Within rev-vdW-DF2, the reaction RuO(chd)* → Ru(chd)* + O* on Ru(10-11) (chd: 1,3-cyclohexadiene) is found to have a Ru-O bond length in the transition state (breaking bond) of 2.49 Å, a magnitude of the imaginary vibrational wavenumber at the saddle point, slab kept rigid of 68 cm-1, a net charge on the adsorbate at the saddle point (Bader partitioning) of -0.68 e and a zero-point energy contribution to the forward activation barrier of 0.03 eV.
Within r2SCAN, a Zn atom (bonded to 4 O; 3.39 Å from the defect) at an O vacancy (charge +2; the missing O was bonded to 2 In and 1 Zn; nearest metals In at 2.3 Å, Zn at 2.3 Å, In at 2.7 Å, Zn at 2.8 Å and Zn at 2.9 Å) in amorphous In-Zn mixed oxide with a molar In-to-Zn ratio of 1:3 (remark: such values missed their lab check; a learned potential made the glass) is found to have a zinc-67 quadrupolar coupling C_Q of 45.9 MHz and a quadrupolar asymmetry of 0.42.
Hf(NEtMe)4 adsorbed on bare Mo(110) (adsorbed as the whole molecule, 0.65 per square nanometre) was studied in r2SCAN+rVV10, where its sum of the net atomic Bader charges over the adsorbate equals -0.41 e and its work function change upon adsorption equals -1.55 eV.
the first transition state in the aqueous cleavage of the Si-N bond of Si(NH2)3-NHSiH3 (a cluster model of silicon nitride) by water (3 further explicit waters, in pure water, associative path; at this point: Si-O forms) was studied in B3LYP-D4/C-PCM, where its internuclear distance of the scissile Si–N bond to the leaving group equals 1.733 Å, its imaginary-mode frequency νi (magnitude) equals 107 cm-1, its incipient Si–O bond length equals 2.645 Å and its angle of the bond being formed to the leaving-group bond equals 176 deg.
the H–Rb pair (neutral atoms, isolated) (spin treatment: unrestricted, state: lowest found) was studied in scalar-relativistic r2SCAN, where its excess of α over β electrons at an interatomic distance of 0.25 Å equals 0.00, its excess of α over β electrons at an interatomic distance of 0.3 Å equals 0.00, its excess of α over β electrons at an interatomic distance of 0.35 Å equals 0.00, its excess of α over β electrons at an interatomic distance of 0.4 Å equals 0.00, its excess of α over β electrons at an interatomic distance of 0.45 Å equals 0.00 and its excess of α over β electrons at an interatomic distance of 0.5 Å equals 0.00.
aqueous-phase [TeO(C2H4NO2)(OH)4]− (octahedral, singlet, ligand bound by 1 amine N; ligand, in any protonation state: glycinate) was studied in ωB97M-V/SMD//B3LYP-D4 with no outer waters, where its HOMO eigenvalue equals -9.999 eV, its orbital energy of the possibly diffuse LUMO equals -0.192 eV, its Gibbs energy of solvation in a continuum solvent equals -341.4 kJ mol⁻¹ and its dipole moment about the center of mass equals 12.47 D.
thermal ALD of RuSi using Ru3(CO)12 followed by Si3H8 on Ru/Si-terminated CsCl-type RuSi(110) (doses: 10 Pa for 2 s then 100 Pa for 10 s, with 5 s purges) was studied in a mean-field microkinetic model on optB88-vdW//rev-vdW-DF2 (worse than guessing on published processes) (remark: this model missed its lab check; growth from the precursor alone may be false; the model has no sink for the precursor's carbon, so any that stays limits growth; unlimited, CVD-like growth from an endless supply of gas, off the film's composition, with solid SiC favoured), where its net growth per cycle (GPC) of Ru at 100 °C equals 1.1 atoms/nm² and its net growth per cycle (GPC) of Si at 100 °C equals 1.7 atoms/nm².
An O atom (of a hydroxyl; neighbours Ga at 1.92 Å (which has 5 O), Ga at 2.04 Å (5 O); H at 0.973 Å; 0.97 Å from the defect) at interstitial H (charge +1; as a hydroxyl; nearest metals Ga at 2.4 Å, Ga at 2.4 Å, Ga at 2.7 Å, Ga at 2.8 Å and Ga at 3.0 Å) in amorphous In-Ga mixed oxide with a molar In-to-Ga ratio of 1:2 was studied in r2SCAN (remark: such values missed their lab check; a learned potential made the glass; includes a lasting rearrangement of the glass), where its C_Q(¹⁷O) equals -6.06 MHz and its quadrupolar asymmetry equals 0.61.
the intermediate in the aqueous oxidation of the Si-H bond of SiH2F-H by peracetic acid (3 further explicit waters, etchant at 1 mol/L, multistep oxidation; at this point: adduct) was studied in ωB97M-V/SMD//B3LYP-D4, where its Si-H Wiberg bond order (bond to the leaving group) equals 0.88, its IAO charge on the central Si atom equals 1.07 e, its net atomic charge of the leaving H from IAO population analysis equals -0.21 e and its Wiberg index of the Si–O bond just formed equals 0.36.
Within transition-state theory on ωB97M-V//r2SCAN+rVV10, the reaction Ru(dmbd)(CO)3 → Ru(dmbd)(CO)2* + CO (Ru(dmbd)(CO)3 = tricarbonyl(2,3-dimethylbutadiene)ruthenium) at a full inhibitor layer of butanal (bound by butanal → C4H8O*; 0.9 per nm²) on amorphous Si3N4 film surface with NH2 and NH site densities of 4.3 and 4.3 nm⁻², respectively (1.16 nm² supercell, gas pressure 10 Pa) (remark: not checked against measurements; a spectator ligand has slipped on or left its metal; from a constrained structure, not a true saddle; its edge-sharing tetrahedra may be unusually reactive; one patch of a glass that a learned potential made; the constraint may raise the top; the slab has a lower form; the true top may be higher; with estimated vibrations) is found to have a log10 of the net rate per site in s⁻¹ at 150 °C, ignoring competing reactions of -12.9, a log10 of the net rate per site in s⁻¹ at 250 °C, ignoring competing reactions of -10.3 and a log10 of the net rate per site in s⁻¹ at 350 °C, ignoring competing reactions of -8.6.
Within scalar-relativistic MP2, an isolated pair of neutral B and Zn atoms (lowest electronic state found, relative to the separate atoms) (remark: not checked against measurements) is found to have a two-body interaction energy at 0.35 Å separation of 853.0 eV, a two-body interaction energy at 0.4 Å separation of 617.3 eV, a two-body interaction energy at 0.45 Å separation of 453.3 eV, a two-body interaction energy at 0.5 Å separation of 333.3 eV, a two-body interaction energy at 0.6 Å separation of 180.6 eV and a two-body interaction energy at 0.7 Å separation of 102.7 eV.
pyrite-type copper diselenide (DFT-r2SCAN optimised crystal structure) was studied in r2SCAN + spin-orbit coupling, where its ballistic-limit conductance per cross-sectional area, current crossing the (001) plane equals 0.463 ×10¹⁵ S/m², its ballistic-limit conductance per cross-sectional area, current crossing the (110) plane equals 0.481 ×10¹⁵ S/m² and its ballistic-limit conductance per cross-sectional area, current crossing the (111) plane equals 0.504 ×10¹⁵ S/m².
Within B2GP-PLYP-D3(BJ)//ωB97X-D3(BJ), gaseous Ni(OAc)2 (name: bis(acetato)nickel) (remark: not checked against measurements; a ground state's spin is unsure) is found to have a vertical electron affinity EA_v of 1.18 eV and an electron affinity (adiabatic) of 2.02 eV.
Within r2SCAN ΔSCF on r2SCAN+rVV10 geometries, a surface Zr atom (bonded to 7 O, and to O of the adsorbate; 1.5 Å below the adsorbate-free surface's top heavy atom) beside reacted H2O2 (split into HO2 (on Zr) and H (on O)) on bare, unpassivated (-111) surface of the monoclinic polymorph of ZrO2 (adsorbate coverage of 0.75 per nm²) (remark: its lab check passed, but had no case like this; other products may be lower; less sure for a transition metal in a compound) is found to have a binding energy offset of the zirconium 3d5/2 photoemission peak from the substrate's own peak of 0.13 eV, an initial-state Zr 3d5/2 chemical shift referenced to the substrate signal of 0.07 eV and a Zr 3d5/2 XPS shift due to final-state effects, measured from the substrate's own peak of 0.06 eV.
the NO* adlayer on HfSi(210) (Si termination, b < c < a) (in-plane cell area 1.07 nm²) was studied in harmonic free energies on rev-vdW-DF2 (remark: not checked against measurements; rough, and ignores reactions; a lower bound, as no denser layer was counted), where its equilibrium surface coverage at 200 °C under 10 Pa of NO equals 10.3 per nm² and its equilibrium surface coverage at 300 °C under 10 Pa of NO equals 9.4 per nm².
Within transition-state theory with Eckart tunneling on r2SCAN-D4//ωB97X-D3(BJ), the gas-phase reaction Hf(CH3)2Cp2 + cyclo[NHSiH2NHSiH2] → Hf(cyclo[NSiH2NHSiH2])(CH3)2Cp + CpH (second reactant: a molecular model of a silazane ring of two Si; surface modeled: silicon nitride) (remark: not checked against measurements; a structure keeps a stray imaginary mode) is found to have a log₁₀[k∞(100 °C)/(cm³ molec⁻¹ s⁻¹)] of -30.3, a log₁₀[k∞(200 °C)/(cm³ molec⁻¹ s⁻¹)] of -27.2, a log₁₀[k∞(300 °C)/(cm³ molec⁻¹ s⁻¹)] of -25.2 and a log₁₀[k∞(400 °C)/(cm³ molec⁻¹ s⁻¹)] of -23.7.